Simulation summary

crystal  case  method  remark  initial-state O 1s binding-energy shift (relative to its element's mean in the defect-free film) [eV]  initial-state O 1s binding-energy shift (relative to the same atom without the defect) [eV]
low-density amorphous InGaZnO4 (5.53 g/cm³)  O atom (bonded to 3 Ga; 2.83 Å from the defect) at interstitial H (charge +1; as a hydroxyl; nearest metals Ga at 2.4 Å, In at 2.7 Å, Ga at 2.8 Å, Zn at 2.9 Å and In at 3.5 Å)  r2SCAN  not checked against measurements; a learned potential made the glass; without the cell's charged background, about 0.2 eV higher per unit of positive charge; with the core hole its sign may differ  0.37  -0.03